Crystal	Space group	System	Theory	Remark	Result
ScMnPt2	I4/mmm	on the lattice of TiMnPt2	r²SCAN	-	DOS within ~0.2 eV of E$_{F}$ 0.378 states/eV per atom; average v$_{F}$ 5.458 10⁵ m/s; spin polarisation near the Fermi level -31.88 %; maximum site-projected spin moment 4.056 μ_B
BaAu2Si2	I4/mmm	-	HISS+SOC	-	DOS within ~0.2 eV of E$_{F}$ 0.302 states/eV per atom; arithmetic mean of the Voigt and Reuss shear moduli 46.38 GPa; E$_{Hill}$ 119.2 GPa; elastic constant C$_{11}$ 133.5 GPa; elastic constant C$_{12}$ 63.79 GPa; elastic constant C$_{13}$ 70.95 GPa
Cu$_{7}$Te	Fm$\bar{3}$m	in the Pd$_{7}$Te lattice	r²SCAN	-	DOS within ~0.2 eV of E$_{F}$ 0.371 states/eV per atom
Si$_{4}$GeSn$_{3}$	R3	-	GGA-PBEsol	-	DOS within ~0.2 eV of E$_{F}$ 0.297 states/eV per atom; arithmetic mean of the Voigt and Reuss shear moduli 31.58 GPa; E$_{Hill}$ 76.13 GPa; elastic constant C$_{11}$ 81.79 GPa; elastic constant C$_{12}$ 21.87 GPa; elastic constant C$_{13}$ 22.04 GPa
ZrV$_{4}$W	F$\bar{4}$3m	-	r²SCAN	-	DOS within ~0.2 eV of E$_{F}$ 1.466 states/eV per atom; ħω_p (directional average) 2.760 eV; directionally averaged resistivity–mean free path product 11.88 10⁻¹⁶ Ω m²
MnIr2Ga	Fm-3m	-	MS-B86bl	-	DOS within ~0.2 eV of E$_{F}$ 0.606 states/eV per atom; average v$_{F}$ 3.039 10⁵ m/s; spin polarisation near the Fermi level 92.41 %; maximum site-projected spin moment 3.560 μ_B
Sc$_{2}$MnIr$_{2}$Sn	P$\bar{3}$m1	-	HSE	-	DOS within ~0.2 eV of E$_{F}$ 0.253 states/eV per atom; spin polarisation near the Fermi level 11.99 %; arithmetic mean of the Voigt and Reuss shear moduli 57.03 GPa; E$_{Hill}$ 151.0 GPa; elastic constant C$_{11}$ 250.4 GPa; elastic constant C$_{12}$ 106.1 GPa
TiVMoPt	F-43m	-	GGA-PBEsol	-	DOS within ~0.2 eV of E$_{F}$ 1.103 states/eV per atom; average v$_{F}$ 2.469 10⁵ m/s; arithmetic mean of the Voigt and Reuss shear moduli 92.14 GPa; E$_{Hill}$ 244.0 GPa; elastic constant C$_{11}$ 361.5 GPa; elastic constant C$_{12}$ 165.4 GPa
LaYRu2Si2	P4mm	-	BEEF-vdW	-	DOS within ~0.2 eV of E$_{F}$ 0.752 states/eV per atom
cubic perovskite BaNbO$_{3}$	Pm$\bar{3}$m	-	LDA+SOC	-	DOS within ~0.2 eV of E$_{F}$ 0.235 states/eV per atom
Ti$_{4}$RhPd	P4/mmm	-	GGA-PBEsol	-	DOS within ~0.2 eV of E$_{F}$ 0.674 states/eV per atom; arithmetic mean of the Voigt and Reuss shear moduli 71.80 GPa; E$_{Hill}$ 188.1 GPa; elastic constant C$_{11}$ 252.1 GPa; elastic constant C$_{12}$ 120.9 GPa; elastic constant C$_{13}$ 134.6 GPa
AuCuIn4	I422	-	r²SCAN+rVV10	-	DOS within ~0.2 eV of E$_{F}$ 0.356 states/eV per atom
Zr$_{2}$N$_{2}$Te	P6$_{3}$/mmc	(0001) in-plane biaxial strain of +1%	HSE	-	DOS within ~0.2 eV of E$_{F}$ 0.040 states/eV per atom; elastic strain energy 2.954 meV/atom; mean in-plane stress (negative in compression) 2.854 GPa
Ag$_{2}$AlIn	R3m	-	GGA-PBEsol	-	DOS within ~0.2 eV of E$_{F}$ 0.305 states/eV per atom; average v$_{F}$ 11.80 10⁵ m/s; arithmetic mean of the Voigt and Reuss shear moduli 21.62 GPa; E$_{Hill}$ 59.45 GPa; elastic constant C$_{11}$ 125.7 GPa; elastic constant C$_{12}$ 66.00 GPa
Zr$_{2}$CoSi$_{2}$	C2/m	uniaxial [010] strain of +1.6%, laterally clamped	LDA	-	DOS within ~0.2 eV of E$_{F}$ 0.731 states/eV per atom
beta-NbH	-	-	WC	-	DOS within ~0.2 eV of E$_{F}$ 0.293 states/eV per atom; average v$_{F}$ 6.076 10⁵ m/s
AuZn5	P-62m	-	HSE	-	DOS within ~0.2 eV of E$_{F}$ 0.145 states/eV per atom
Sc$_{2}$S	P6$_{3}$mc	-	GGA-PBEsol	-	DOS within ~0.2 eV of E$_{F}$ 0.884 states/eV per atom; ħω_p (directional average) 2.118 eV; in-plane Drude plasma frequency 2.078 eV; ω$_{p}$ ∥ c 2.196 eV; directionally averaged resistivity–mean free path product 23.63 10⁻¹⁶ Ω m²; (ρλ)_ab 25.00 10⁻¹⁶ Ω m²
CoCN$_{2}$	P6$_{3}$/mmc	-	vdW-DF2	-	DOS within ~0.2 eV of E$_{F}$ 0.441 states/eV per atom
ZrRu$_{4}$Si$_{3}$	P4/mmm	in the ZrRu$_{4}$Al$_{3}$ lattice	LDA (VWN)	-	DOS within ~0.2 eV of E$_{F}$ 0.239 states/eV per atom
BaSrPt2Ge6	Amm2	-1.5% uniaxial strain along [001]	r²SCAN+SOC	-	DOS within ~0.2 eV of E$_{F}$ 0.310 states/eV per atom; elastic strain energy 1.637 meV/atom; uniaxial tensile stress (negative in compression) -1.678 GPa
ScTiAuGa	P4mm	-	LAK	-	DOS within ~0.2 eV of E$_{F}$ 0.821 states/eV per atom; average v$_{F}$ 3.083 10⁵ m/s
NbTaC$_{2}$	R$\bar{3}$m	-	HSE	-	DOS within ~0.2 eV of E$_{F}$ 0.273 states/eV per atom; average v$_{F}$ 8.870 10⁵ m/s
Sr$_{2}$Cu$_{3}$Al	Cm	-	N12	-	DOS within ~0.2 eV of E$_{F}$ 0.598 states/eV per atom
ZrSeTe	C2/m	-	vdW-DF-cx	-	DOS within ~0.2 eV of E$_{F}$ 0.139 states/eV per atom
Pb$_{2}$CaSbBr$_{2}$Cl	P4/mmm	-	MS1	-	DOS within ~0.2 eV of E$_{F}$ 0.133 states/eV per atom
Sc$_{2}$PtAg	P4/mmm	-	HSE12s	doubtful	DOS within ~0.2 eV of E$_{F}$ 0.525 states/eV per atom; average v$_{F}$ 6.781 10⁵ m/s
Ta$_{3}$Ga	Pm$\bar{3}$n	-	GGA-PBEsol	-	DOS within ~0.2 eV of E$_{F}$ 1.405 states/eV per atom
HfTi$_{2}$InC	P4/mmm	-	LDA	-	DOS within ~0.2 eV of E$_{F}$ 0.709 states/eV per atom
Mo4SnPN2	P-6m2	-	r²SCAN+SOC	-	DOS within ~0.2 eV of E$_{F}$ 0.394 states/eV per atom
Ni$_{2}$Ga$_{2}$Sn	P$\bar{3}$m1	-	LDA	-	DOS within ~0.2 eV of E$_{F}$ 0.265 states/eV per atom
In3BN2P2	P-4m2	+0.75% biaxial strain in the (001) plane	PBEsol+D3	-	DOS within ~0.2 eV of E$_{F}$ 0.107 states/eV per atom